Simulation summary

compound, space group, system, functional, remark, result
4H-silicon carbide, P6_3mc, "Fe atom occupying a Si lattice site, 4H polytype, charge 0, spin 2, on the hexagonal site of Si, about Cs symmetry, nucleus: Si with 4 C at 1.86 to 1.89 Å, 3.09 Å from the atom with the most spin, the lower in isotropic coupling's size of 2 such", DD-PBE0 on HSE06 geometries, -, N↑ − N↓ in the atom's Voronoi cell 0.023 electrons
GaN (gallium nitride), -, "P atom occupying a N lattice site adjacent to F at an interstitial site, charge 0, spin 1/2, about Cs symmetry, nucleus: P with 1 F at 2.07 Å and 4 Ga at 2.25 to 2.35 Å, part of the defect and with the most spin", r2SCAN on HSE06 geometries, this charge is never the stable one, N↑ − N↓ in the atom's Voronoi cell 0.382 electrons
quartz (silica), P3_221, "Ga atom occupying a Si lattice site adjacent to a P atom occupying a Si lattice site, charge -1, spin 1/2, about C1 symmetry, nucleus: P with 4 O at 1.54 to 1.70 Å, part of the defect and with the most spin", r2SCAN on HSE06 geometries, this charge is never the stable one, N↑ − N↓ in the atom's Voronoi cell 0.523 electrons
β-silicon nitride, -, "Mg atom occupying a Si lattice site, charge 0, spin 1, about Cs symmetry, nucleus: Mg with 4 N at 1.91 to 2.02 Å, part of the defect, 1.98 Å from the atom with the most spin", DD-PBE0 on HSE06 geometries, -, N↑ − N↓ in the atom's Voronoi cell -0.002 electrons
Si (silicon), -, "substitutional Nb impurity, charge 0, spin 1/2, about D2d symmetry, nucleus: Nb with 4 Si at 2.51 to 2.52 Å, part of the defect and with the most spin", DD-PBE0 on HSE06 geometries, -, N↑ − N↓ in the atom's Voronoi cell 0.752 electrons
HfSiO4 (hafnium silicate), I4_1/amd, "N atom occupying an O lattice site, charge 0, spin 1/2, about Cs symmetry, nucleus: O with 1 Si at 1.62 Å and 2 Hf at 2.11 to 2.26 Å, 2.81 Å from the atom with the most spin, mean of 2 alike", r2SCAN on HSE06 geometries, -, N↑ − N↓ in the atom's Voronoi cell 0.016 electrons
zinc blende Si0.5Ge0.5, -, "Ge monovacancy, an ordered alloy, charge -3, spin 1/2, about C2v symmetry, nucleus: Ge with 4 Si at 2.41 to 2.46 Å, 4.35 Å from the atom with the most spin, mean of 4 alike", HSE06, "a lower, rearranged state exists; the state is in doubt", N↑ − N↓ in the atom's Voronoi cell 0.012 electrons; integrated s spin density inside the atomic PAW sphere 0.002 electrons; PAW-sphere p spin population of the atom 0.007 electrons
hexagonal lanthanum oxide, -, "H at an interstitial site adjacent to interstitial O, charge 0, spin 1/2, about Cs symmetry, nucleus: La with 8 O at 2.34 to 3.02 Å, 2.39 Å from the atom with the most spin", r2SCAN on HSE06 geometries, this charge is never the stable one, N↑ − N↓ in the atom's Voronoi cell -0.009 electrons
monoclinic HfO2, P21/c, "F on O's site next to N on O's site, charge -1, spin 1/2, on the O site with 4 Hf at a mean 2.20 Å and the O site with 3 Hf at a mean 2.08 Å, about C1 symmetry, nucleus: Hf with 7 O at 2.05 to 2.23 Å, 3.38 Å from the atom with the most spin", PBEsol on HSE06 geometries, -, N↑ − N↓ in the atom's Voronoi cell 0.037 electrons
GaAs (gallium arsenide), -, "Ga on the As site, charge -1, spin 1/2, about C3v symmetry, nucleus: Ga with 4 As at 2.46 Å, 6.23 Å from the atom with the most spin, mean of 3 alike", DD-PBE0 on HSE06 geometries, -, N↑ − N↓ in the atom's Voronoi cell 0.018 electrons